Simulation summary

DFT (r2SCAN) predicts that the 12 Ga atoms in In-Ga-Zn oxide (amorphous, 2:1:3 metal atomic ratio) (pristine structure from quench run 7) (remark: not checked against measurements; a learned potential made the glass) has a SD over atoms of the Ga 1s chemical shift (initial state) of 0.19 eV, a minimum initial-state Ga 1s binding energy shift relative to the mean of -0.27 eV and a highest Ga 1s binding energy shift from the atoms' average in the initial-state approximation of 0.32 eV.

DFT (r2SCAN) gives the 12 Ga atoms in amorphous gallium zinc oxide with an atomic Ga:Zn ratio of 1:5 (pristine structure from quench run 5) (remark: not checked against measurements; a learned potential made the glass) a SD over atoms of the Ga 1s chemical shift (initial state) of 0.19 eV, a minimum initial-state Ga 1s binding energy shift relative to the mean of -0.50 eV and a highest Ga 1s binding energy shift from the atoms' average in the initial-state approximation of 0.26 eV.

DFT (r2SCAN) gives the 36 Ga atoms in In-Ga-Zn oxide (amorphous, 1:2:1 metal atomic ratio) (pristine structure from quench run 8) (remark: not checked against measurements; a learned potential made the glass) a SD over atoms of the Ga 1s chemical shift (initial state) of 0.26 eV, a minimum initial-state Ga 1s binding energy shift relative to the mean of -0.48 eV and a highest Ga 1s binding energy shift from the atoms' average in the initial-state approximation of 0.49 eV.

DFT (r2SCAN) gives the 72 Ga atoms in Ga2O3 in the amorphous phase (pristine structure from quench run 5) (remark: not checked against measurements; a learned potential made the glass) a SD over atoms of the Ga 1s chemical shift (initial state) of 0.28 eV, a minimum initial-state Ga 1s binding energy shift relative to the mean of -0.69 eV and a highest Ga 1s binding energy shift from the atoms' average in the initial-state approximation of 0.48 eV.